Computed values

Calculations on Sr2KCsSTe2 in No. 8 with PET-MAD-S 1.6 (machine-learned potential) (remark: doubtful: the cell and its end members may not have kept one structure) yield a Cs2Sr2STe2–K2Sr2STe2 mixing energy (C2/m endmembers as reference) of 15.52 meV/atom.